DFT results

We ran HISS on TiNiAl4 (Amm2) and found that its calculated energy gap is 0.00 eV.

When TaTiHf2Nb2Si4 (P2/m) is calculated with hybrid DFT (HSE06), the calculated energy gap is 0.00 eV.

When LuWF6 (Fm-3m) is calculated with DFT (PBEsol), the V/N is 17.9 Å³ per atom.

We ran PBEsol+DMFT on MgZr2Rh (P4mm) (at 4.5 GPa) and found that its calculated energy gap is 0.00 eV.

We ran DFT (r2SCAN) on Li3CrMo2O6 (C2/m) (remark: not the ground state; doubtful) and found that its average distance d_avg from Mo to the 6 nearest atoms is 2.111 Å and its average distance d_avg from Cr to the 6 nearest atoms is 2.006 Å.

When MgCN2 (P63/mmc) is calculated with DFT (r2SCAN), the frequency of the lowest Γ-point optical mode (negative values denote imaginary frequencies) is 38.12 cm-1, the lattice thermal conductivity (κ_xx + κ_yy + κ_zz)/3 at 300 K is 24.37 W/(m K), the κ_ph(300 K) perpendicular to the c axis is 24.02 W/(m K), the κ_L along the c axis at 300 K is 25.07 W/(m K) and the Tr(κ_L)/3 at 300 K with zero isotopic mass variance is 25.23 W/(m K).

When RbBaAs (F-43m) is calculated with hybrid DFT (HSE06), the calculated energy gap is 1.39 eV.

When CoAsS4 (C2/m) is calculated with MS-PBEl, the m_e* is 1.88 m_0.

We ran DFT (PBEsol) on CaMgPH (P4/nmm) and found that its ΔH_f is -0.78 eV atom⁻¹.

We ran DFT (r2SCAN) on ordered W1.5Mo0.5AlC (P3m1) and found that its ρ_ab (phonon-limited, 300 K) is 22.21 uOhm cm, its phonon-induced electrical resistivity in the c direction at 300 K is 54.70 uOhm cm, its e-ph coupling constant is 0.561 and its 300 K electron mean free path is 4.475 nm.

When ZrRu2N3 (P4/mmm) is calculated with hybrid DFT (HSE06), the calculated energy gap is 0.00 eV.

We ran PET-OMat-S (machine-learned potential) on Rh7Ga (Fm-3m) and found that its ΔH_f is -0.16 eV atom⁻¹.

We ran DFT (r2SCAN) on RbAg3Te2 (P-3m1) and found that its ΔH_f is -0.42 eV atom⁻¹.

We ran hybrid DFT (HSE06) on Co3Al2Ge2 (Immm) and found that its average DOS within approximately ±0.2 eV of the Fermi level is 0.270 states/eV per atom.

When NaAlAsH (P63mc) (-1% uniaxial strain along [11-20]) is calculated with DFT (r2SCAN), the V/N is 18.5 Å³ per atom.

When ReSeTe (P3m1) is calculated with DFT (LDA), the average DOS within approximately ±0.2 eV of the Fermi level is 0.780 states/eV per atom and the avg. Fermi velocity v_F is 3.503 10⁵ m/s.